DFT results

fourth transition state in the aqueous cleavage of the Si-O bond of Si(OH)F2-OSiH3 (a cluster model of SiO2) by NH3, 3 further explicit waters, etchant at 1 mol/L, associative path; at this point: Si-O breaks
functional: ωB97M-V/SMD//B3LYP-D4
Wiberg bond order (WBO) of the silicon–oxygen bond to the leaving group: 0.09
IAO-derived charge of the silicon center: 1.94 e
IAO charge on the leaving O: -0.90 e